[DFT-PBEsol] La3GeN (space group P4/mbm): elastic constant C33 = 130.2 GPa, elastic constant C44 = 32.14 GPa, Poisson's ratio (Hill average) = 0.311, longitudinal speed of sound in a polycrystal = 4.242 km/s, transverse speed of sound in a polycrystal = 2.220 km/s, elastic Debye temperature = 255.0 K